Computed values

crystal	symmetry	system	theory	remark	result
(111) Ni8Pt8B surface	I4/mmm	-	PET-MAD, on structures that it relaxed and DFT didn't	on the B side of (111), with the saddle 0.30 eV below the gas	dissociative adsorption barrier of gas-phase H2O (MLIP, on MLIP-relaxed structures) 0.00 eV
Ca3Pd4Pb13	Pm-3n	(110) surface	PET-MAD, on structures that it relaxed and DFT didn't	on (110), O next to Ca, H to Ca and Pb	dissociative adsorption barrier of gas-phase H2O (MLIP, on MLIP-relaxed structures) 0.37 eV; dissociation barrier of adsorbed H2O (MLIP, on MLIP-relaxed structures) 1.19 eV; transition-state energy for H2O dissociation (MLIP energies and geometries) 0.37 eV; E_ads(dissociated H2O, adjacent fragments, MLIP//MLIP) -0.25 eV
(001) AuHf30SbC15TeBr28 surface	Cm	-	PET-MAD, on structures that it relaxed and DFT didn't	on the Au side of (001), next to Au	dissociative adsorption barrier of gas-phase H2O (MLIP, on MLIP-relaxed structures) 1.26 eV; dissociation barrier of adsorbed H2O (MLIP, on MLIP-relaxed structures) 1.92 eV; transition-state energy for H2O dissociation (MLIP energies and geometries) 1.26 eV; E_ads(dissociated H2O, adjacent fragments, MLIP//MLIP) 0.37 eV